First-principles data

| Crystal | Symmetry | Case | Method | Remark | Result |
|---|---|---|---|---|---|
| free pair of neutral lithium and zinc atoms | - | CM-frame energies, classical scattering off the repulsive wall of the lowest electronic state found | scalar-relativistic MP2 | not checked against measurements | diffusion cross section at 100 eV 1.58 Å²; diffusion cross section at 300 eV 0.794 Å²; diffusion cross section at 1000 eV 0.315 Å²; diffusion cross section at 3000 eV 0.122 Å² |
| rock-salt MgO | - | vanadium substituting for Mg, charge-neutral, N↑ − N↓ = 3 | GGA-PBEsol | - | interatomic separation r(V-O) for the 6 O atoms closest to V 2.13 Å; harmonic vanadium–oxygen stretch constant for the 6 closest oxygen atoms 4.3 eV/Å² |
| tetragonal Pt₅GaP (platinum gallium phosphide) | P4/mmm | r2SCAN-relaxed structure | r²SCAN + spin-orbit coupling | the lattice has imaginary phonons at 295 K in one or more functionals | ρ₀λ product along a (constant mean free path approximation) 47.2 ×10⁻¹⁶ Ω m²; resistivity–mean free path product for transport along c, constant-λ approximation 32.3 ×10⁻¹⁶ Ω m²; constant-mean-free-path ρλ (harmonic mean over the three principal axes) 40.9 ×10⁻¹⁶ Ω m² |
| tetragonal ZrNiP₂ (zirconium nickel phosphide) | P4/nmm | r2SCAN-relaxed structure | r²SCAN + Boltzmann transport with a constant mean free path | this method missed its lab check; a component's sign depends on the scattering that is assumed; the bands' parts of the mean Hall coefficient nearly cancel, so unequal scattering could change even its sign; so anisotropic that a polycrystal's value can lie far from the mean | weak-field ordinary Hall coefficient at 295 K with the magnetic field along the a axis -1.59 ×10⁻¹⁰ m³/C; ordinary part of the weak-field Hall coefficient at 295 K for H//c (RH < 0 if electron-like) -4.03 ×10⁻¹⁰ m³/C; directional mean of the ordinary Hall coefficient for ωcτ ≪ 1 at 295 K (RH < 0 for electrons) -2.40 ×10⁻¹⁰ m³/C |
| clean W(110) | - | Mo(CO)6 adsorbed on a full inhibitor layer of octylphosphonic acid (bound by OctPO3H2 → PC8H18O3* + ½ H2; 5.4 per nm²), less one molecule per cell,, A = 1.48 nm² per cell | transition-state theory on rev-vdW-DF2//r²SCAN+rVV10 | not checked against measurements; the reference layer relaxed to a lower form; with estimated vibrations | log10 of the rate coefficient for molecular desorption in s⁻¹ at 150 °C 12.8 |
| aqueous cleavage of the Si-O bond of Si(CH3)2(CH2OC(O)(C(CH3)(=CH2)))-OCH3 by acid hydrolysis with H3O⁺ | - | with 3 extra explicit water molecules and 1 M etchant, via an associative route | r²SCAN-D4/SMD//B3LYP-D4 | this method missed its lab check | activation free energy at 25 °C (largest rise from the reactants or any earlier minimum) 56.8 kJ/mol; log10 k (Eyring, per bond, k in s⁻¹, 25 °C, 1 M etchant) 2.8 |
| electron-impact polar dissociation of SbS gas to S⁻ + Sb⁺ | - | - | B2GP-PLYP-D3(BJ)//ωB97X-D3(BJ) | not checked against measurements; an atom's spin-orbit lowering may be too small | thermochemical reaction threshold ΔE(0 K) 10.19 eV |
| clean Ru(0001) | - | reaction WCl4* → WCl3* + Cl* (further dissociation; following WCl5 → WCl4* + Cl*; the grafted W is bonded to four Ru of the surface), A = 1.01 nm² per surface cell | rev-vdW-DF2//r²SCAN+rVV10 | not checked against measurements; its electronic state is in doubt | energy change of the reaction -0.18 eV; reaction energy for forming the product at the most favourable site found -0.52 eV |